Formula, Symmetry, Theory, Remark, ΔH_mix relative to KTl₃F₄ (Pm) and KIn₃F₄ (Pm) [meV per atom]
KTlIn2F4, Pm, DFT-HSE06, doubtful: it includes the strain energy of another functional's geometry, -9.793